Formula & Space group & Case & Method & Remark & Result & experimental value \\
\hline
InGaZnO$_{4}$ (amorphous, low density, 5.53 g/cm³) & - & O atom (bonded to 3 In; to 3 In and 1 Ga without the defect; 2.94 Å from the defect) at an O vacancy (charge +2; the missing O was bonded to 2 In and 1 Ga; nearest metals In at 2.5 Å, Ga at 3.0 Å, In at 3.0 Å, Zn at 3.1 Å and In at 3.3 Å) & r2SCAN & such values missed their lab check; a learned potential made the glass & ¹⁷O NMR quadrupolar coupling parameter C_Q -3.93 MHz; EFG asymmetry parameter η 0.83 & - \\
the reaction SiH* → H* + Si* on Rh(211) precovered with 20.6 Si per nm² & - & 1.07 nm² cell & optB88-vdW//rev-vdW-DF2 & not checked against measurements; the surface itself rearranges; the layer rearranges into a lower form than its reference; an adsorbed state may be short-lived; the layer has a lower arrangement that the search missed & energy change of the surface reaction, each species adsorbed on its own 0.18 eV & - \\
gaseous [NbCl5]2 & - & name: niobium pentachloride dimer & ωB97X-D3(BJ) & - & zero-point energy E$_{ZP}$ 0.414 eV & - \\
2H-WSe$_{2}$ & - & O$_{\mathrm{Se}}$, 2H polytype, at the measured lattice, charge 0, C3v symmetry, atom: the defect's O, with 3 W as neighbours & r2SCAN & - & Einstein frequency along the stiffest axis (all other atoms fixed) 512 1/cm; single-atom vibrational frequency along the axis of intermediate stiffness with all other atoms frozen 478 1/cm; single-atom vibrational frequency in the softest direction with all other atoms frozen 475 1/cm & - \\
NH$_{2}$/NH-terminated amorphous Si$_{3}$N$_{4}$ (4.3 NH$_{2}$/nm², 4.3 NH/nm²) & - & reaction [CHO2]* + MoCl5 → Cl* + [CHO2]MoCl4 at a full inhibitor layer of HCOOH (bound by HCOOH + NH2* → CHO2* + NH3; 4.3 per nm²), less one molecule per cell,, supercell area 1.16 nm², p$_{gas}$ = 10 Pa & transition-state theory on optB88-vdW//r²SCAN+rVV10 & not checked against measurements; an unconfirmed saddle; its edge-sharing tetrahedra may be unusually reactive; one patch of a glass that a learned potential made; the separated products may be too high; the slab has a lower form; with estimated vibrations & log10 of the net turnover frequency in s⁻¹ at 250 °C, neglecting competing reactions -4.1; log10 of the net turnover frequency in s⁻¹ at 400 °C, neglecting competing reactions -3.3; log10 of the net turnover frequency in s⁻¹ at 550 °C, neglecting competing reactions -2.8 & - \\
amorphous SiO2 with 4.1 OH per nm² & - & reaction [C4H9O3P]H* + HfCl4 → [C4H9O3P]HfCl3* + HCl at a full inhibitor layer of butylphosphonic acid (bound by BuPO3H2 + OH* → PC4H10O3* + H2O; 3.4 per nm²), less one molecule per cell,, 1.45 nm² cell, gas at 10 Pa & transition-state theory on r²SCAN+rVV10 & not checked against measurements; from a constrained structure, not a true saddle; one patch of a glass that a learned potential made; the constraint may raise the top; the products lie above the transition state; the separated products may be too high; the slab has a lower form; with estimated vibrations & log10 of the net turnover frequency in s⁻¹ at 150 °C, neglecting competing reactions 2.0; log10 of the net turnover frequency in s⁻¹ at 250 °C, neglecting competing reactions 4.0; log10 of the net turnover frequency in s⁻¹ at 350 °C, neglecting competing reactions 4.1 & - \\
the reaction CH2C(CH)CH2* → CH2C(C)CH2* + H* on Ru(10-15) & - & - & optB88-vdW//rev-vdW-DF2 & not checked against measurements & energy change of the surface reaction, each species adsorbed on its own -0.80 eV & - \\
bare Cu(111) & - & C atom (in CH3In; bonded to 3 H and In) of reacted InMe3 (split into CH3In (on Cu) and 2 × CH3 (on Cu)), coverage 1.14 per nm² & r²SCAN on r²SCAN+rVV10 geometries & other products may be lower; the hole is probably overscreened in this small cell; a charge-transfer final state, so the main line may lie higher & Q$_{Bader}$ of C (final state, incl. core-hole charge) -1.19 e; number of electrons gained by the adsorbate on core-hole formation from Bader analysis, which overestimates the charge transfer 0.93 & - \\
monoclinic HfO2 & P21/c & Si on Hf's site next to interstitial H, charge 0, spin 1/2, about C1 symmetry, nucleus: O with 1 Si at 1.67 Å and 2 Hf at 2.13 to 2.18 Å, 1.67 Å from the atom with the most spin & HSE06 & this charge is never the stable one & principal component of A(¹⁷O) with the smallest absolute value -43.3 MHz; ¹⁷O HFC principal value A$_{ii}$ (second largest in magnitude) -44.1 MHz; ¹⁷O HFC principal value A$_{ii}$ (greatest in magnitude) -82.7 MHz; core-polarisation term of the isotropic ¹⁷O HFCC 9.81 MHz & - \\
substitutional N on the O site in amorphous In-Zn-O (In:Zn = 1:1) & - & host O site with Zn/In/Zn/In neighbours originally at 1.95/2.07/2.08/2.14 Å, E$_{F}$ at CB minimum, w.r.t. ½N$_{2}$ and ½O$_{2}$ & HSE06 (relaxed in HSE06) & a learned potential made the glass; not checked against measurements, and a related check on crystals missed; one site in one model & defect formation energy E^f[X^q] for q = +1 5.88 eV; defect formation energy E^f[X^q] for q = 0 4.92 eV; defect formation energy E^f[X^q] for q = -1 3.96 eV & - \\
reaction Si(CH3)2(N(C(CH3)(NCH3))(CH3))* → Me-amd* + Si(CH3)2* on Ir(111) & - & Me-amd: N,N'-dimethylacetamidinate & optB88-vdW//rev-vdW-DF2 & not checked against measurements & energy change of the surface reaction, each species adsorbed on its own -0.37 eV & - \\
bare α-Al2O3(0001) & - & S atom (bonded to 6 F) of intact adsorbed SF6, coverage 0.73 per nm² & r²SCAN+rVV10 & - & minimum bond distance r$_{min}$(S–F) 1.55 Å; S-F bond length (max) 1.67 Å; height along the surface normal, measured from the adsorbate-free slab's topmost heavy atom 3.4 Å & - \\
tetragonal ZrO$_{2}$ & - & Ar$_{\mathrm{i}}$ & HSE06 & a lower state may be missing; the carriers may be the host's own; this method missed its lab check on levels & full width at half maximum of the emission band at 300 K for hole capture at charge -1 0.46 eV & - \\
gaseous SiMeCl3 & - & name: trichloro(methyl)silane & binary-encounter-Bethe (BEB) theory on Hartree-Fock orbitals with an ωB97M-V threshold & not checked against measurements & 100 eV total electron ionisation (EI) cross-section 13.9 Å²; 200 eV total electron ionisation (EI) cross-section 10.8 Å²; 500 eV total electron ionisation (EI) cross-section 6.18 Å²; 1000 eV total electron ionisation (EI) cross-section 3.71 Å² & - \\
amorphous TiO$_{2}$ network & - & one Ne atom, most stable site in a single supercell, center 2.43 Å from the nearest unperturbed host atom, shortest guest–host distance d(Ne–O) = 2.56 Å, static & r²SCAN+rVV10 & a learned potential made the glass & net atomic charge on Ne (Bader) -0.04 e; maximum displacement d$_{max}$ of any glass atom 0.13 Å; glass-network distortion energy ΔE$_{dist}$ 0.04 eV & - \\
Al substitutional at the S site of freestanding single-layer 2H-MoS$_{2}$ & - & - & r²SCAN+rVV10 & not checked against measurements & formation energy when neutral (from fcc Al and α-S) 3.74 eV & - \\
the reaction SiBrN(CH3)2* → SiN(CH3)2* + Br* on Si-terminated tetragonal MoSi2(112) & - & - & r²SCAN+rVV10//rev-vdW-DF2 & not checked against measurements & energy change of the surface reaction, each species adsorbed on its own 0.02 eV & - \\
substitutional In at a top-layer Si site of the Si-terminated C54-TiSi$_{2}$(111) surface & - & axes chosen so that a < b < c & rev-vdW-DF2 & this method missed its lab check on pure metals; the clean surface is partly reconstructed & In-on-Si defect formation energy E$_{f}$ (chemical potentials: gas-phase InH$_{3}$ − 3/2 H$_{2}$ for In, elemental solid for Si) -2.08 eV; E$_{seg}$ (vs. equivalent site 4.4 Å deep, negative when this site is preferred) -1.63 eV & - \\
gas-phase dissociative ionization e⁻ + GeHMe2 → GeMe2⁺ + H + 2 e⁻ & - & - & CCSD(T)//ωB97X-D3(BJ) & not checked against measurements & reaction threshold energy from thermochemistry at 0 K 10.25 eV & - \\
reaction Ta((CH3)3CN)(N(CH3)2)3* → Ta(N(CH3)2)3* + (CH3)3CN* on Al-terminated Al3Ta(110) & - & - & harmonic transition-state theory on rev-vdW-DF2 & this method missed its lab check on barriers & decadic logarithm of the forward rate coefficient in s⁻¹ at 200 °C -2.9; decadic logarithm of the forward rate coefficient in s⁻¹ at 300 °C -0.2; decadic logarithm of the forward rate coefficient in s⁻¹ at 400 °C 1.7; log10 of the reverse rate constant in s⁻¹ at 300 °C, per site at unit coverages -3.2; reactive sticking coefficient at 300 °C (log10) -1.5 & - \\
gas-phase dissociation SiH2Et → SiHEt + H & - & - & r²SCAN-D4//ωB97X-D3(BJ) & not checked against measurements & BDE at 0 K 3.09 eV & - \\
amorphous In-Zn-O with In:Zn = 2:1 & - & In atom (bonded to 5 O at 2.10 to 2.28 Å), undefected host, quenched structure no. 1 & HSE06 on r²SCAN geometries & such values missed their lab check, which had only other elements; a learned potential made the glass & indium-115 quadrupolar coupling C_Q 307 MHz & - \\
CoSi$_{2}$ & Fm$\bar{3}$m & CaF2-type, under uniaxial tensile stress along [210] & r2SCAN & past the first instability in r2SCAN & lateral strain ε$_{lat}$ normal to the plane containing the load axis and [001] at 12.5% longitudinal tensile strain -2.4 %; lateral strain ε$_{lat}$ normal to the plane containing the load axis and [001] at 15% longitudinal tensile strain -2.9 %; lateral strain ε$_{lat}$ normal to the plane containing the load axis and [001] at 17.5% longitudinal tensile strain -3.3 %; lateral strain ε$_{lat}$ normal to the plane containing the load axis and [001] at 20% longitudinal tensile strain -3.7 %; lateral strain ε$_{lat}$ normal to the plane containing the load axis and [001] at 22.5% longitudinal tensile strain -4.0 %; lateral strain ε$_{lat}$ normal to the plane containing the load axis and [001] at 25% longitudinal tensile strain -4.4 % & - \\
c-boron nitride & - & substitutional Cu impurity at the B site, defect charge of -2 & PBEsol & from a small supercell, whose images affect the defect strongly & isotropic on-site force constant of Cu 23.5 eV/Å² & - \\
Ta(CH$_{3}$)(NH)Cl$_{2}$* dissociation to Ta(CH$_{3}$)NCl$_{2}$* + H* over ε-TaN(10$\bar{1}$1) with N termination & - & - & rev-vdW-DF2 & the barrier may be far too high, as the path may not begin at the reactant's lowest pose & length of the breaking N-H bond in the transition state 1.33 Å; transition-state imaginary-mode wavenumber with immobile slab atoms, sign dropped 1294 1/cm; q$_{ads}$(TS), net Bader charge -0.97 e; zero-point vibrational energy correction to the forward reaction barrier -0.22 eV & - \\
hexagonal La2O3 & P-3m1 & N on O's site next to a vacancy of La, charge +2, on the O site with 4 La at 2.37 to 2.45 Å & r2SCAN & - & La Bader charge (one atom, 4.0 Å from the defect center) 2.07 e; O Bader charge (one atom, 4.0 Å from the defect center) -1.40 e; O Bader charge (one atom, 4.1 Å from the defect center) -1.37 e; O Bader charge (one atom, 4.4 Å from the defect center) -1.43 e; La Bader charge (one atom, 4.5 Å from the defect center) 2.12 e; La Bader charge (one atom, 4.7 Å from the defect center) 2.10 e & - \\
zinc-blende GaAs & F$\bar{4}$3m & Mg$_{\mathrm{Ga}}$ & DD-RSH-CAM + a hydrogenic model with r²SCAN's band mass & spin-orbit coupling matters here, and is left out; this method missed its lab check & (0/-) charge transition level above the VBM 0.03 eV; (0/-) charge transition level below the CBM 1.54 eV & GaAs (zincblende, F-43m): defect level above the valence band 0.028 eV (for Mg, acceptor) \\
amorphous Ga-Zn-O with Ga:Zn = 1:1 & - & O vacancy (charge +1; the missing O was bonded to 2 Ga and 1 Zn; nearest metals Zn at 1.5 Å, Ga at 1.8 Å, Ga at 3.0 Å, Ga at 3.1 Å and Ga at 3.3 Å) & r2SCAN & not checked against measurements; a learned potential made the glass; this form is never the stable one in HSE06 & standard deviation of the full EPR spectrum due to In, Ga and H hyperfine splittings 87.3 mT; standard deviation of the complete electron paramagnetic resonance line shape from hyperfine coupling to all indium, gallium and hydrogen nuclei but the single largest contributor 2.7 mT; unpaired-spin participation ratio relative to the cell size (about 160 atoms) 0.039 & - \\
clean Si(111)-2×2 with adatoms & - & band of the rock of SiH3 bonded to Si (4 modes per cell) at the reacting site after the step Si2H6(g) → SiH3* + SiH3* (at an adatom and the nearest rest atom (bare Si and bare Si)), 1.5 nm² per periodic cell & r²SCAN+rVV10 & the product may have lower forms & harmonic vibrational frequency of the band's lowest mode 496 1/cm; ω$_{harm}$ (highest mode of the band) 522 1/cm & - \\
the 180° domain wall on (10-10) in wurtzite Ga0.750Y0.250N & - & the zigzag inversion boundary IDB*, one random arrangement of 216 sites & r²SCAN+rVV10 & - & single-domain lattice parameter a 3.347 Å; c$_{single}$-domain 5.251 Å & - \\
bare Ru(0001) vs. amorphous Si$_{3}$N$_{4}$ (4.3 nm⁻² NH$_{2}$, 4.3 nm⁻² NH) & - & initial uptake of bis(ethylcyclopentadienyl)ruthenium after the inhibitor aniline (100 Pa; a full layer wherever it stays), precursor pressure at the surface 10 Pa & transition-state theory on optB88-vdW//r²SCAN+rVV10 (no better than guessing on published processes) & r2SCAN+rVV10 missed its lab check on sticking probabilities; first steps on ideal surfaces, not a film's selectivity; one patch of a glass that a learned potential made; the slab has a lower form; this approach missed its lab check on selectivity; uptake on Ru(0001) may be too high; uptake on Si3N4 is rough & log10(R_Ru(0001)/R_Si$_{3}$N$_{4}$) for uptake at 150 °C 20.4; log10(R_Ru(0001)/R_Si$_{3}$N$_{4}$) for uptake at 250 °C 17.5; log10(R_Ru(0001)/R_Si$_{3}$N$_{4}$) for uptake at 350 °C 15.5 & - \\
beta-Ga2O3 & C2/m & C migration by the interstitial mechanism, path: the lowest for long-range travel along one line, charge 0 & r2SCAN & not checked against measurements & minimum eigenvalue of ΔP$_{ij}$ = P$_{ij}$(saddle) − ⟨P$_{ij}$(ground state)⟩, averaged over orientations, P being the elastic dipole tensor (positive for expansion) -11.8 eV; second-largest eigenvalue of the migration dipole tensor P$_{sad}$ − ⟨P$_{gs}$⟩, ground state averaged over its orientations, positive sign for dilation 9.0 eV; largest eigenvalue of ΔP$_{ij}$ = P$_{ij}$(saddle) − ⟨P$_{ij}$(ground state)⟩ averaged over orientations (positive for lattice expansion) 13.1 eV & - \\